triclinic MnNa$_{2}$P$_{2}$O$_{7}$ [No. 2], Mg$_\text{Na}$ defect (5-fold site), 1 in 8 by r2SCAN+rVV10 → M$_{tot}$ per cell 19 μ_B, highest spin moment of any atom 4.419 μ_B